Task: estimate the r2SCAN+rVV10 result for the reaction O-H* + Mn(MeCp)(CO)3 → O-Mn(CO)3* + MeCpH (first ligand exchange) on low-cristobalite SiO$_2$(101) with 4.9 single silanol groups per square nanometre (A = 1.63 nm² per surface cell).
Answer: ZPE(TS) − ZPE(adsorbed state) -0.16 eV, ZPE correction to the transition state energy, referenced to the separated reactants -0.15 eV, zero-point energy correction to the adsorption energy before reaction 0.01 eV and ZPE correction to the reaction energy, separated reactants → separated products -0.09 eV

Q: What does r2SCAN+rVV10 give for the reaction O-H* + O-InMe2* → (O)2InMe* + CH4 (later ligand exchange; following O-H* + InMe3 → O-InMe2* + CH4; the grafted In is bonded to one O and one OH of the surface) on OH-covered wurtzite ZnO(0001) with 5.6 bridging OH groups per nm² (A = 1.08 nm² per surface cell) (remark: the polar slab has an unscreened field)?
A: The ΔZPE(E$_a$) from an intermediate state is -0.15 eV.

Q: What does r2SCAN+rVV10 give for the reaction O-Al(OiPr)2* + H2O → O-Al(OH)(OiPr)* + iPrOH (co-reactant's ligand exchange; following O-H* + Al(OiPr)3 → O-Al(OiPr)2* + iPrOH; the grafted Al is bonded to one O and two OH of the surface) on hydroxylated α-Al2O3(0001), with 15.3 bridging OH per nm² (1.37 nm² cell)?
A: The ZPE(TS) − ZPE(adsorbed state) is -0.10 eV, the ZPE correction to the transition state energy, referenced to the separated reactants is 0.02 eV, the zero-point energy correction to the adsorption energy before reaction is 0.12 eV and the ZPE correction to the reaction energy, separated reactants → separated products is 0.09 eV.

Q: What does r2SCAN+rVV10 give for the reaction CH3* → CH2* + H* (decomposition of an adsorbed fragment; the group's H moves to a surface Ge atom that is three or more bonds from its site) at the two atoms of one dimer (Ge-CH3 and Ge-H) on otherwise clean Ge(001)-2×1 (2.56 nm² cell)?
A: The ZPE contribution to the activation energy is -0.20 eV.